Crystal  Symmetry  System  Theory  Result
rhombohedral ScAlN2  No. 166  -2.4% uniaxial deformation along [11-20]  DFT-PBEsol  E(ε) − E(0) 7.701 meV per atom; uniaxial stress (tension positive) -10.61 GPa
stibnite-type Bi2S3  -  -2.4% uniaxial deformation along [001]  optB88-vdW  E(ε) − E(0) 2.641 meV per atom; uniaxial stress (tension positive) -1.350 GPa
tetragonal Ga2AlNP2  No. 119  +1.5% uniaxial deformation along [001]  DFT-r2SCAN  E(ε) − E(0) 1.373 meV per atom; uniaxial stress (tension positive) 1.826 GPa
tetragonal Ga2MoWO8F2  No. 115  +1.6% uniaxial deformation along [100]  DFT-r2SCAN  E(ε) − E(0) 1.950 meV per atom; uniaxial stress (tension positive) 2.993 GPa
tetragonal BaCaSr4In2O2  No. 139  shear strain of +2.25% between the [001] and [100] directions  MACE-MPA-0 (machine-learned potential)  E(ε) − E(0) 1.494 meV per atom; τ_shear 0.741 GPa
cubic LiTiRhPb  No. 216  -0.5% uniaxial deformation along [001]  DFT-r2SCAN  E(ε) − E(0) 0.107 meV per atom; uniaxial stress (tension positive) -0.428 GPa
rhombohedral Pb4CdSTe4  No. 166  +1.6% (0001) biaxial strain  DFT-PBEsol  E(ε) − E(0) 3.088 meV per atom; average in-plane stress (σxx + σyy)/2 (tensile > 0) 1.003 GPa
trigonal Zr2TaSiC4  No. 156  under biaxial strain of +3% in the (11-20) plane, other dimensions fixed  MACE-MPA-0 (machine-learned potential)  E(ε) − E(0) 28.13 meV per atom; average in-plane stress (σxx + σyy)/2 (tensile > 0) 9.710 GPa